[r²SCAN+rVV10] AmCsCl3 (P4/mbm): maximum on-site magnetic moment = 6.50 Bohr magnetons, net magnetization = 0.48 T, min(E_non-FM) − EFM = 5 meV per magnetic atom
[r²SCAN] NiSrGe3 (I4mm): electrical resistivity due to phonon scattering at room temperature in the direction of highest conductivity, calculated with r²SCAN = 17.77 micro-ohm cm, maximum-to-minimum directional resistivity ratio from the r²SCAN functional = 1.55, Ziman resistivity ρe-ph at T = 77 K = 3.26 micro-ohm cm, r2SCAN relative temperature coefficient of the electron-phonon resistivity, d(ln ρ)/dT, at room temperature = 0.359 % per K, Drude mean free time of electrons at room temperature from the r2SCAN functional = 10.5 fs, unscreened plasma frequency ωp from the r²SCAN functional = 4.82 eV
[r²SCAN] CrB-type ScSi: ⟨σ_abs⟩/V over the 700–1350 nm band for a small sphere in H₂O = 7.7 μm² per μm³, ⟨σ_abs⟩/V over the 400–700 nm band for a small sphere in H₂O = 12.8 μm² per μm³
[HSE06] SnKF3 (Pnma): computed bandgap = 4.36 eV
[r²SCAN] Ga3Y2 (Cmcm): total magnetic moment per atom = 0.05 μB per atom
[r²SCAN] LaPSeS3 (P2_1/c): optical dielectric constant calculated with r2SCAN = 5.59
[r²SCAN] RbCu4Se3 (P4/mmm): total magnetic moment per atom = 0.00 μB per atom
[rev-vdW-DF2] PtBa2 (P4_2/mnm): crystal density = 6.11 g cm⁻³, energy relative to competing phases = -12 meV per atom, Fermi-level density of states = 0.35 per eV per atom